With DFT (r2SCAN), we obtain for Mg4IrPtSn2 (P-6m2, no. 187) a small-sphere absorption in water over the 400–700 nm range of 15 μm²/μm³ and a small-sphere absorption in water over the 700–1350 nm range of 5.7 μm²/μm³.

Calculations on TaRh2Pd (P4/mmm, no. 123) with DFT (r2SCAN) yield a real dielectric function ε1(633 nm) of 23 and an absorptive part ε2 of the complex permittivity for 633 nm light of 38.

With DFT (r2SCAN), we obtain for TaWCrMn (F-43m, no. 216) a bare conduction-electron plasma energy Ep of 3.54 eV, a lowest bulk plasmon energy of 23.88 eV, a solar absorptance at zero transmittance of 38 %, a T_lum (film thickness 10 nm) of 11 % and a mean interband ε″ (800–2500 nm) of 39.

Calculations on Ag2Pd3O8 (C2/m, no. 12) with DFT (r2SCAN) yield a nearest-neighbour bond length d(Pd–O) of 1.97 Å and a nearest-neighbour bond length d(Ag–O) of 2.20 Å.